Simulation summary

r2SCAN, quasi-harmonic to first order gives BeGa$_2$O$_4$ (I$\bar{4}$2d) a thermal expansion along c at 300 K by r2SCAN of 3.2 10⁻⁶/K.